{"formula": "Ag2Al3", "sg": "P-3m1", "xc": "HSE06 hybrid DFT", "near-Fermi-level density of states (DOS, window half-width ≈ 0.2 eV) [states/eV per atom]": 0.288}
{"formula": "Ta2CrFe", "sg": "Fm-3m", "case": "+3% biaxial strain in the (001) plane, other dimensions held", "xc": "TM", "near-Fermi-level density of states (DOS, window half-width ≈ 0.2 eV) [states/eV per atom]": 0.370, "Fermi-surface average of v_F [10⁵ m/s]": 3.257, "energy relative to the unstrained structure [meV/atom]": 45.58, "mean in-plane stress σ_∥ (positive = tensile) [GPa]": 16.11}
{"formula": "Ca1 Ga1 Pt2 Sr1", "sg": "No. 44", "xc": "r²SCAN+SOC", "near-Fermi-level density of states (DOS, window half-width ≈ 0.2 eV) [states/eV per atom]": 0.362}
{"formula": "Al2 Co1 Cu1 Ni1", "sg": "No. 156", "xc": "vdW-DF-cx", "near-Fermi-level density of states (DOS, window half-width ≈ 0.2 eV) [states/eV per atom]": 0.572}
{"formula": "Au1 Zr7", "sg": "No. 123", "xc": "r2SCAN meta-GGA", "near-Fermi-level density of states (DOS, window half-width ≈ 0.2 eV) [states/eV per atom]": 1.224}
{"formula": "CaLaTi2O6", "sg": "R32", "xc": "r2SCAN meta-GGA", "near-Fermi-level density of states (DOS, window half-width ≈ 0.2 eV) [states/eV per atom]": 0.302}
{"formula": "CuSiP2", "sg": "I-42d", "xc": "DFT (PBEsol)", "near-Fermi-level density of states (DOS, window half-width ≈ 0.2 eV) [states/eV per atom]": 0.529, "single-crystal elastic constant C11 [GPa]": 104.9, "single-crystal elastic constant C12 [GPa]": 114.7, "single-crystal elastic constant C13 [GPa]": 88.35, "single-crystal elastic constant C33 [GPa]": 138.7, "single-crystal elastic constant C44 [GPa]": 24.36}
{"formula": "C2 Ge3 Pb5", "sg": "No. 8", "xc": "optB86b-vdW", "near-Fermi-level density of states (DOS, window half-width ≈ 0.2 eV) [states/eV per atom]": 0.164}
{"formula": "N5 Nb2 V1 Zr2", "sg": "No. 156", "case": "on the lattice of Ta2Nb2VN5", "xc": "MS-PBEl", "near-Fermi-level density of states (DOS, window half-width ≈ 0.2 eV) [states/eV per atom]": 0.333}
{"formula": "lanthanum trialuminide", "sg": "No. 59", "xc": "optB86b-vdW", "near-Fermi-level density of states (DOS, window half-width ≈ 0.2 eV) [states/eV per atom]": 0.368, "energy relative to the P63/mmc phase [meV/atom]": 50.16}
{"formula": "Sc1 Zn5", "sg": "No. 216", "case": "on the lattice of ScCu5", "xc": "r²SCAN-L", "near-Fermi-level density of states (DOS, window half-width ≈ 0.2 eV) [states/eV per atom]": 0.375}
{"formula": "MgHfIrAl", "sg": "F-43m", "case": "on the lattice of MgHfIrGa", "xc": "WC", "near-Fermi-level density of states (DOS, window half-width ≈ 0.2 eV) [states/eV per atom]": 0.229, "Fermi-surface average of v_F [10⁵ m/s]": 3.182}